DFT results

crystal	symmetry	system	method	result
KTa$_3$S$_6$	P$\bar{6}$2m, No. 189	-	r²SCAN+rVV10	E$_{form}$ -1.37 eV/atom
RbTlCl$_2$	P4/mmm, No. 123	-	HSE06	computed E$_{gap}$ 3.66 eV
LiBePdBr5	P21/m	-	r²SCAN+rVV10	static dielectric constant ε$_0$ 5.9
La$_3$BN$_3$F$_3$	P6$_3$/m, No. 176	temperature: 300	Boltzmann equation in PET-MAD, on a structure that the potential relaxed and DFT didn't	off-diagonal share of the lattice thermal conductivity at 300 K in an MLIP-based BTE calculation 7 %; relative weight of the four-phonon channel in the scattering of phonons that carry heat, from MLIP-based Boltzmann transport at 300 K 6 %; thermal-conductivity-weighted median phonon mean free path at 300 K from the BTE with a machine-learning interatomic potential 27.7 nm
Ho$_5$O$_7$Cl	R$\bar{3}$m, No. 166	-	r²SCAN+D4	min ω$_{opt}$(Γ) 19 cm⁻¹; highest Γ-point phonon frequency including LO–TO splitting 614 cm⁻¹; minimum principal static dielectric constant ε$_s$,min 9.75
K$_3$Ag$_2$Au$_2$Se$_2$	P$\bar{3}$m1, No. 164	-	r²SCAN	current spin polarization P (majority minus minority) 0.0 %; lowest plasma frequency ω$_p$ along any direction 0.37 eV; largest principal plasma frequency 3.09 eV; ρ$_{0λ}$ 81.9 10⁻¹⁶ Ω m²; ρ$_{0λ}$ along the optimal transport axis 55.4 10⁻¹⁶ Ω m²; Fermi velocity 10.52 10⁵ m/s
Bi3O4Cl	P4/mmm	-	HSE06	computed minimum vertical gap between the valence and conduction bands 2.51 eV
BaCuSbSe3	Cmcm	-	a calculation of effective masses (r²SCAN on HSE06's structure, without spin-orbit coupling)	smallest principal effective mass of holes 0.19 m0; highest hole effective mass in any crystal direction 0.48 m0; energy separation between the highest and second-highest valence bands at the VBM k-point 0.62 eV; minimum CB to CB+1 separation ΔE$_{min}$ around the CBM 0.01 eV; smallest separation ΔE$_{min}$ to the next band for near-edge hole states 0.48 eV; direction-averaged effective mass of electrons or holes, whichever is heavier (r2SCAN) 0.30 m0
Hf$_3$Cl$_{10}$	P$\bar{1}$, No. 2	-	r²SCAN+rVV10	volume per atom 28.2 A^3/atom
TlOH	P2$_1$, No. 4	-	r²SCAN	ε$_{elec}$ from r2SCAN 5.19
MgNb$_2$O$_4$	Cm, No. 8	-	r²SCAN	computed E$_{gap}$ 1.57 eV
OsSiS	Pmn2$_1$, No. 31	-	GGA-PBEsol	ρ 9.26 g cm⁻³
Bi$_2$HgSn$_2$F$_4$	P$\bar{3}$m1, No. 164	-	r²SCAN	volume per atom 23.3 A^3/atom
TcPoS	F-43m	-	GGA-PBEsol	bulk resistivity at room temperature 27.9 μΩ·cm
MoMnGe	F$\bar{4}$3m, No. 216	double counting: fixed, kelvin: 600	PBEsol+DMFT at 600 K with a fixed double counting, paramagnetic	E$_g$ (DMFT, paramagnetic) 0.0 eV; mass enhancement m*/m from DFT+DMFT 2.0; Sommerfeld coefficient γ per formula unit from DMFT 20.2 mJ/(mol K²); max. long-lived local moment m$_z$ (DMFT, PM phase) 0.9 μ_B; largest DMFT instantaneous local moment m$_{inst}$ along the spin quantisation axis 2.07 μ_B
TlAsO4	I-4	-	HSE06	computed minimum vertical gap between the valence and conduction bands 3.56 eV
Cu$_5$Te$_2$Br	P2$_1$2$_1$2$_1$, No. 19	-	r²SCAN	net spin moment 0.00 μB/atom
MgCdSn$_2$P$_4$	P222$_1$, No. 17	-	r²SCAN	net spin moment 0.00 μB/atom
Ca$_3$PtO$_4$	C2/m, No. 12	-	r²SCAN+rVV10	net spin moment 0.00 μB/atom
Cs3GaWO6	P2	-	r²SCAN	static dielectric constant ε$_0$ 7.7
TlAuCl$_4$	P4/mcc, No. 124	-	r²SCAN+rVV10	net spin moment 0.00 μB/atom
Hg$_2$SnF$_6$	P$\bar{1}$, No. 2	-	r²SCAN+rVV10	highest Γ-point phonon frequency without LO–TO splitting 570 cm⁻¹; frequency of the most intense Raman mode in the 120–400 cm⁻¹ range 194 cm⁻¹; scattering efficiency S of the strongest band at Raman shifts from 120 to 400 cm⁻¹ 203.1 10⁻⁹ per cm and steradian; total Raman efficiency S$_{tot}$ in the 120–400 cm⁻¹ window without LO lines 512.1 10⁻⁹ per cm and steradian; peak area of the strongest Raman mode in the 120–400 cm⁻¹ region normalized to the area of the entire spectrum 20 %
ordered Ga$_{0.5}$Al$_{0.5}$N	Pna2$_1$, No. 33	-	r²SCAN	volume per atom 10.9 A^3/atom
LiHg2AlCl6	P1	-	GGA-PBEsol	computed minimum vertical gap between the valence and conduction bands 3.30 eV